DFT results

Within PW6B95-D3(BJ)//ωB97X-D3(BJ), the gas-phase abstraction Al(CH3)2Cl + H → Al(CH3)2 + HCl is found to have a reaction enthalpy at 298 K of 81.5 kJ/mol. the gas-phase reaction Sn(iBu)4 → SnH(iBu)3 + Me2C=CH2 was studied in r2SCAN-D4//PBE0-D3(BJ) (remark: not checked against measurements), where its reaction enthalpy at 298 K equals 90.4 kJ/mol. the gas-phase ligand exchange Al(CH3CH(CH3)O)(CH3)2 + Si2H6 → AlH(CH3CH(CH3)O)(CH3) + CH3SiH2SiH3 was studied in ωB97M-V//ωB97X-D3(BJ) (remark: not checked against measurements), where its reaction enthalpy at 298 K equals 5.5 kJ/mol, its Gibbs energy of reaction at 100 °C and 1 bar equals 5.7 kJ/mol, its Gibbs energy of reaction at 200 °C and 1 bar equals 5.5 kJ/mol, its Gibbs energy of reaction at 300 °C and 1 bar equals 5.3 kJ/mol and its Gibbs energy of reaction at 400 °C and 1 bar equals 5.1 kJ/mol. the homogeneous gas-phase conversion of TiF4 to Ti(N(CH3)2)F3 by ligand exchange with Al(N(CH3)2)3 releasing Al(N(CH3)2)2F was studied in PW6B95-D3(BJ)//ωB97X-D3(BJ) (remark: not checked against measurements), where its reaction enthalpy at 298 K equals -37.0 kJ/mol. Within ωB97M-V//ωB97X-D3(BJ), the gas-phase oxygen transfer Ir(C2H4)Cp + N2O → IrO(C2H4)Cp + N2 (remark: this method missed its lab check on transition metals' reaction enthalpies) is found to have a reaction enthalpy at 298 K of -210.9 kJ/mol, a Gibbs energy of reaction at 100 °C and 1 bar of -209.6 kJ/mol, a Gibbs energy of reaction at 200 °C and 1 bar of -209.5 kJ/mol, a Gibbs energy of reaction at 300 °C and 1 bar of -209.5 kJ/mol and a Gibbs energy of reaction at 400 °C and 1 bar of -209.5 kJ/mol. Within r2SCAN-D4//ωB97X-D3(BJ), the metathesis reaction SiHCl3 + Si2H6 → SiH2Cl2 + SiH3SiH2Cl in the gas phase (remark: not checked against measurements) is found to have a reaction enthalpy at 298 K of 10.7 kJ/mol. Within r2SCAN-D4//ωB97X-D3(BJ), the protolytic cleavage of a ligand from AlF3 by HN(CH3)2 yielding Al(N(CH3)2)F2 and HF in the gas phase is found to have a reaction enthalpy at 298 K of 80.4 kJ/mol. Within ωB97M(2)//PBE0-D3(BJ), the gas-phase reaction Al(N(CH3)2)2I → Al(N(CH3)2)(CH3N)I + CH3 (remark: not checked against measurements) is found to have a reaction enthalpy at 298 K of 370.7 kJ/mol. the metathesis reaction TaF5 + SiH2I2 → TaF4I + SiH2FI in the gas phase was studied in r2SCAN-D4//ωB97X-D3(BJ) (remark: not checked against measurements), where its reaction enthalpy at 298 K equals -6.2 kJ/mol. Within PBE0-D3(BJ), the gas-phase reaction Co(dmap)2 + H2O → Co(OH)(dmap) + Hdmap (dmap: 1-dimethylamino-2-propoxo) (remark: not checked against measurements) is found to have a reaction enthalpy at 298 K of 73.7 kJ/mol and a reaction entropy at 298 K and 1 bar of 92 J/(mol K). Within CCSD(T)//ωB97X-D3(BJ), the gas-phase ligand exchange Ni(CH2CHCH2)Cp + Al(CH3)2Cl → NiCpCl + Al(CH2CHCH2)(CH3)2 (remark: not checked against measurements; a large T1 diagnostic) is found to have a reaction enthalpy at 298 K of 144.3 kJ/mol. Within CCSD(T)//PBE0-D3(BJ), the gas-phase reaction Al(C2H5)Cl2 → AlHCl2 + C2H4 (remark: the same calculation in ωB97M-V missed its lab check) is found to have a reaction enthalpy at 298 K of 123.7 kJ/mol.